Hf2GeS4Se2 [Cm]; HSE06+D3(BJ); atomic volume: 22 Å³/atom
RuB [P-6m2]; r²SCAN; atomic volume: 10 Å³/atom
MgHg2Cd3S3Te3 [P31m]; r²SCAN; atomic volume: 30 Å³/atom
Cu2Al2S3Te [C2], (100)-plane biaxial strain: +0.75%; PET-MAD-S 1.6 (machine-learned potential); atomic volume: 20 Å³/atom
Mn2Ge [P6_3/mmc], (0001)-plane biaxial strain: -1%; OFR2; atomic volume: 12 Å³/atom
MnAl5 [P-62m], (0001)-plane biaxial strain: +0.5%; vdW-DF3-opt1; atomic volume: 14 Å³/atom
Y2RuP [Amm2]; BEEF-vdW; atomic volume: 21 Å³/atom
CsPbGaCl6 [P312]; PBEsol; atomic volume: 34 Å³/atom
GaAl2As3 [C222_1]; r²SCAN; atomic volume: 23 Å³/atom
In2GaAsSb2 [P-4m2], at a pressure of 2 GPa; HSE06; atomic volume: 30 Å³/atom
SrCa2SSe2 [Immm], (001)-plane biaxial strain: -3.6%; PBEsol; atomic volume: 24 Å³/atom
AgCo4Sn [F-43m]; optB86b-vdW; atomic volume: 13 Å³/atom
Ga2Al3N3P2 [R3m], at 2.5 GPa; r²SCAN; atomic volume: 14 Å³/atom
MgZn2As2 [P-3m1]; TM (remark: doubtful: the cell isn't fully relaxed); atomic volume: 18 Å³/atom
Sc2TiC2 [C2/c]; PBEsol; atomic volume: 14 Å³/atom
Ga3AlP4 [P-43m]; r²SCAN; atomic volume: 20 Å³/atom